First-principles data

* Bi1 K1 O6 Sn2 [P4/mmm]: DFT-PBEsol density 7.294 g/cm³, mean distance to the nearest neighbour 2.176 Å, lattice constant a 4.045 Å, lattice constant c 8.090 Å, mean distance from the Sn site to its 6 nearest neighbours 2.036 Å